First-principles data

| crystal | symmetry | system | functional | remark | result |
|---|---|---|---|---|---|
| CsGeBiBr₆ | P312, no. 149 | - | DFT-r2SCAN | - | ΔE_f -1.15 eV per atom |
| LiCuS | Cmcm | - | DFT-PBEsol | - | hole effective mass m_h* harmonically averaged over directions 0.305 mₑ |
| K2NaBi | P63/mmc | - | DFT-r2SCAN | - | CBM effective mass 0.09 mₑ |
| ZnTe | P63mc | +2% biaxial strain in the (0001) plane, other dimensions held | DFT-r2SCAN | doubtful | E_strained − E_unstrained 7.820 meV per atom |